First-principles data

1. Si: silicon with 1 P added and 3 Si removed, in charge state −1, structure cf1706: PBEsol ΔE vs. initial structure -0.61 eV